Computed values

Within HSE06, the (100) surface of orthorhombic Y₃Ir [Pnma] (10.7 Å film) (remark: doubtful: it includes the strain energy of another functional's geometry) is found to have a surface formation energy of 1.3 J/m².